Computed values

- ZrNiAl in P-62m, no. 189, under biaxial strain of +2% in the (11-20) plane: PET-MAD-S 1.6 (machine-learned potential) energy relative to the unstrained cell 7.819 meV/atom, mean in-plane stress, positive in tension 3.882 GPa
- MoSTe, two-dimensional crystal, strained +2% along both in-plane axes: AM05 energy relative to the unstrained cell 10.82 meV/atom, mean in-plane stress, positive in tension 2.541 N/m
- Fe2Pt3Ni3 in Pmm2, no. 25, under biaxial strain of +2.4% in the (001) plane: PET-OMat-S (machine-learned potential) energy relative to the unstrained cell 15.11 meV/atom, mean in-plane stress, positive in tension 7.654 GPa
- BeCl2 in P-3m1, no. 164, under uniaxial strain of -1.6% in the [1-100] direction: PBE+D3(BJ) energy relative to the unstrained cell 1.299 meV/atom, uniaxial stress, positive in tension -1.548 GPa
- orthorhombic Ba2LaCu3O7, under biaxial strain of -0.8% in the (001) plane: CHGNet 0.3.0 (machine-learned potential) energy relative to the unstrained cell 1.110 meV/atom, mean in-plane stress, positive in tension -1.577 GPa
- Ba2SrTi3O9 in P-3m1, -3% uniaxial strain along [11-20]: PBE energy relative to the unstrained cell 10.53 meV/atom, uniaxial stress, positive in tension -8.699 GPa
- rock-salt CsBr, under biaxial strain of -4.5% in the (001) plane: r²SCAN energy relative to the unstrained cell 25.03 meV/atom, mean in-plane stress, positive in tension -2.063 GPa
- Ti3NbN4 in I4/mmm, -0.5% biaxial strain in the (110) plane: GFN1-xTB (tight binding) energy relative to the unstrained cell 0.518 meV/atom, mean in-plane stress, positive in tension -2.179 GPa
- alpha-WO3 in P4/nmm, no. 129, [001] axis strained by +2.25%, remaining dimensions unchanged: PET-OMat-S (machine-learned potential) (remark: doubtful) energy relative to the unstrained cell 5.579 meV/atom, uniaxial stress, positive in tension 4.884 GPa
- Y2SiWO8 in I-4, no. 82, [001] axis strained by +1.5%, remaining dimensions unchanged: PBEsol energy relative to the unstrained cell 1.678 meV/atom, uniaxial stress, positive in tension 3.471 GPa
- SnSiGe in Cm, no. 8, under biaxial strain of -0.8% in the (100) plane: SevenNet-l3i5 (machine-learned potential) energy relative to the unstrained cell 0.976 meV/atom, mean in-plane stress, positive in tension -0.771 GPa
- CsRbClI in P4mm, -1.2% biaxial strain in the (001) plane: optB88-vdW energy relative to the unstrained cell 1.607 meV/atom, mean in-plane stress, positive in tension -0.465 GPa
- AgNO2 in Imm2, no. 44, [100] axis strained by +2.4%, remaining dimensions unchanged: PET-MAD-S 1.6+D3(BJ) (machine-learned potential) energy relative to the unstrained cell 0.699 meV/atom, uniaxial stress, positive in tension 0.717 GPa
- Sn2GeSiO8 in P2/m, no. 10, under biaxial strain of -2% in the (001) plane: MACE-MPA-0 (machine-learned potential) energy relative to the unstrained cell 8.507 meV/atom, mean in-plane stress, positive in tension -6.411 GPa
- MgGeN2 in R-3m, no. 166, under biaxial strain of -1% in the (0001) plane: MACE-MPA-0+D3(BJ) (machine-learned potential) energy relative to the unstrained cell 3.346 meV/atom, mean in-plane stress, positive in tension -5.731 GPa
- Ga2NAs in P-4m2, no. 115, strained +0.75% in shear between [001] and [110]: PET-OMat-S (machine-learned potential) energy relative to the unstrained cell 0.122 meV/atom, shear stress 0.369 GPa
- CdCl2 in R-3m, no. 166, +4.5% (0001) biaxial strain, out-of-plane dimension fixed: LDA energy relative to the unstrained cell 23.26 meV/atom, mean in-plane stress, positive in tension 3.311 GPa
- CoAg2Cu in P2/m, no. 10, under biaxial strain of -1.6% in the (010) plane: MACE-MPA-0 (machine-learned potential) energy relative to the unstrained cell 4.843 meV/atom, mean in-plane stress, positive in tension -3.286 GPa
- HfTa2NbN4 in P-6m2, no. 187, +3.6% (0001) biaxial strain, out-of-plane dimension fixed: PET-OMat-S (machine-learned potential) energy relative to the unstrained cell 61.85 meV/atom, mean in-plane stress, positive in tension 23.03 GPa
- In4Al2P3Sb3 in Cm, no. 8, under uniaxial strain of +2.4% in the [100] direction: PET-OMat-S (machine-learned potential) energy relative to the unstrained cell 3.161 meV/atom, uniaxial stress, positive in tension 1.453 GPa
- Fe2O3 in R-3c, no. 167, under biaxial strain of +1.6% in the (0001) plane: PET-OMat-S (machine-learned potential) energy relative to the unstrained cell 6.023 meV/atom, mean in-plane stress, positive in tension 5.625 GPa
- K2TaNbO6 in P4/mmm, no. 123, under uniaxial strain of +4.5% in the [100] direction: PBEsol energy relative to the unstrained cell 28.44 meV/atom, uniaxial stress, positive in tension 15.02 GPa
- ZnS in P3m1, no. 156, under uniaxial strain of -2.4% in the [0001] direction: Stillinger-Weber (force field) energy relative to the unstrained cell 2.546 meV/atom, uniaxial stress, positive in tension -1.787 GPa
- Na4SSe in P4/mmm, no. 123, under biaxial strain of -1% in the (001) plane: r²SCAN+D3(BJ) energy relative to the unstrained cell 1.089 meV/atom, mean in-plane stress, positive in tension -0.625 GPa
- WTiO4 in Pmn2_1, no. 31, under biaxial strain of +1% in the (001) plane: PET-OMAD-S (machine-learned potential) energy relative to the unstrained cell 1.919 meV/atom, mean in-plane stress, positive in tension 2.921 GPa
- HfZrS2Se2, two-dimensional crystal, strained +1% along both in-plane axes: PET-OMat-S+D3(BJ) (machine-learned potential) energy relative to the unstrained cell 2.053 meV/atom, mean in-plane stress, positive in tension 0.826 N/m
- bromellite (BeO), +2.4% (10-10) biaxial strain, out-of-plane dimension fixed: MACE-MPA-0 (machine-learned potential) energy relative to the unstrained cell 10.99 meV/atom, mean in-plane stress, positive in tension 9.901 GPa
- A15 V3Ge in Pm-3n, -1.5% biaxial strain in the (001) plane: PET-OMAD-S (machine-learned potential) energy relative to the unstrained cell 5.904 meV/atom, mean in-plane stress, positive in tension -4.885 GPa
- GaAl7As8 in P-4m2, +3% biaxial strain in the (001) plane: PET-OMat-S+D3(BJ) (machine-learned potential) energy relative to the unstrained cell 13.03 meV/atom, mean in-plane stress, positive in tension 2.983 GPa
- V2GaO4 in Fd-3m, no. 227, under biaxial strain of -2% in the (110) plane: PET-MAD-S 1.6 (machine-learned potential) energy relative to the unstrained cell 6.823 meV/atom, mean in-plane stress, positive in tension -5.412 GPa
- Sc2AlN3 in Immm, no. 71, strained +4.5% in shear between [001] and [100]: PBEsol energy relative to the unstrained cell 8.288 meV/atom, shear stress 5.759 GPa
- InGa4As5 in Imm2, no. 44, under biaxial strain of +1% in the (001) plane: PET-OMat-S+D3(BJ) (machine-learned potential) energy relative to the unstrained cell 1.326 meV/atom, mean in-plane stress, positive in tension 0.876 GPa